Simulation summary

| Formula | Symmetry | Case | Functional | Remark | Result |
|---|---|---|---|---|---|
| PVO4 | Cmmm | - | SevenNet-0 (machine-learned potential) | not the ground state; without LO-TO splitting | highest phonon wavenumber at q = 0 (without LO–TO splitting) 859 cm-1 |
| CoNi3Si8 | C2/m, no. 12 | +0.5% uniaxial strain along [010] | PBEsol | - | cell parameter a 12.56 Å; unit cell dimension b 3.812 Å; cell length c 6.534 Å; mass per unit volume 4.962 g/cm³; mean nearest-neighbour distance 2.302 Å; distance from nickel to the closest atom in its first coordination shell 2.302 Å |
| ordered Zr0.5Ti0.5Si | Pmmm, no. 47 | at 8 GPa | optB88-vdW | - | volume 15.6 Å3/atom |
| Ag2PbGeS4 | Fmm2, no. 42 | - | PBE | doubtful: it includes the strain energy of another functional's geometry | ΔE relative to the I-4 configuration -26.43 meV/atom |